First-principles data

ZnAg2CaF8 (No. 12); PET-MAD-S 1.6 (machine-learned potential) (remark: without LO-TO splitting); top optical phonon 478 cm-1